compound; symmetry; case; functional; result
orthorhombic Ca3FeF8; Cmcm; -; PBE+U; calculated band gap on the k-point mesh, which may exceed the true gap (0 if below 0.1 eV) 3.96 eV
rhombohedral LaNdH6; R-3m; under uniaxial strain of -3% in the [11-20] direction; PET-OMat-S (machine-learned potential); "strain energy per atom 1.210 meV per atom; uniaxial stress (tension positive) -1.663 GPa"
trigonal CaCdZnO3; P3m1; -4.5% equibiaxial strain in (0001), other strain components zero; SevenNet-l3i5 (machine-learned potential); "strain energy per atom 43.03 meV per atom; direction-averaged in-plane stress σ_ip (positive for tension) -10.61 GPa"
orthorhombic MnGaAl3O7; Cmme; -; PBE+U; largest single-site spin moment (m_max) 4.720 Bohr magnetons